DFT results

BLYP predicts that a Cu atom occupying a Pd lattice site (Cu_Pd) in sodium palladium nickel oxide Na₂PdNiO₄ [P2/m] (Cu doping level: 25%) has a density of states within about 0.4 eV of the Fermi level of 0.292 states/eV per atom, a spin polarisation near the Fermi level of 33.38 %, a net spin moment of the cell of 8.307 μB and a largest spin moment on one atom of 1.276 μB. MN12-SX predicts that the chromium carbide Cr₂C [I4/mcm] has a density of states within about 0.4 eV of the Fermi level of 0.509 states/eV per atom. DFT-PBEsol gives a neutral vacant Au site (Va_Au) (8-fold site) in BaAu₄In₆ intermetallic [P6̄m2] (33-atom host supercell) a density of states within about 0.4 eV of the Fermi level of 0.375 states/eV per atom. optPBE-vdW gives a neutral Zn-on-Cu antisite (13-fold site) in Cu7Zn2 [P-62m] (27-atom cell) a density of states within about 0.4 eV of the Fermi level of 0.287 states/eV per atom. DFT-HSE06 predicts that a neutral Ti vacancy (site 3 of 4) in Ti3Te5 [P-1] (32-atom cell) has a density of states within about 0.4 eV of the Fermi level of 0.425 states/eV per atom. DFT-r2SCAN predicts that a neutral vacant Cu site (Va_Cu) in Y₃CuAl₃ intermetallic [P1̄] (28-atom host supercell) has a density of states within about 0.4 eV of the Fermi level of 0.784 states/eV per atom. r²SCAN+rVV10 gives the strontium indium germanide Sr₅InGe₂ [Fmmm] a density of states within about 0.4 eV of the Fermi level of 0.716 states/eV per atom. r²SCAN-L gives a Be atom occupying a Fe lattice site (Be_Fe) in L12 Ni₃Fe (1 in every 8 substituted) a density of states within about 0.4 eV of the Fermi level of 0.727 states/eV per atom, a spin polarisation near the Fermi level of -57.89 %, a net spin moment of the cell of 35.05 μB and a largest spin moment on one atom of 2.917 μB.